Crystal, Space group, Case, Theory, Remark, Result
Be₃CdO₄, I-42m, -, r2SCAN+rVV10, -, formation energy -2.4 eV/atom
TiCoSi, Pnma, -, SevenNet-l3i5 (machine-learned potential), -, volume 13 Å³/atom
CSiO₄, F-43m, -, LAK, -, formation energy -1.8 eV/atom
WRe₂S₃Se₃, -, "freestanding sheet, biaxially strained in plane by +1%", HSE06@PBE, doubtful, ionization energy 4.9 eV